DFT results

- Ca$_2$Ni$_3$CuSi$_2$ [P3m1], (11$\bar{2}$0) slab, film 4.0 angstroms in thickness: HSE06 theoretical band gap 0.0 eV
- FeCo5Al4 [P4/mmm], (110) surface, 4.0 Å film: PBEsol mean distance to the nearest neighbour 2.415 Å, distance between the film's outermost nuclei 2.447 Å, shortest distance between two atoms 2.317 Å